First-principles data

am-InGaZnO4, Ga atom (neighbours O at 1.81, 1.84 and 1.96 Å; nearest metal Ga at 2.98 Å; 1.98 Å from the defect) with the most spin in its sphere at an O vacancy (charge +1; the missing O was bonded to 1 In, 2 Ga and 1 Zn; nearest metals Ga at 2.0 Å, In at 2.4 Å, Ga at 2.5 Å, Ga at 2.8 Å and Zn at 2.9 Å)
functional: r2SCAN
remark: a learned potential made the glass; it may ionize in a larger cell; this form is never the stable one in HSE06
net s spin on the atom (in its PAW sphere): 0.116 electrons
net p spin on the atom (in its PAW sphere): 0.098 electrons
net d spin on the atom (in its PAW sphere): 0.004 electrons